First-principles data

Within PET-OMAD-S (machine-learned potential), CuAuCdSiTe₄ [I4̄, no. 82] is found to have a lowest optical phonon at the zone centre (negative if imaginary) of 28.80 cm⁻¹.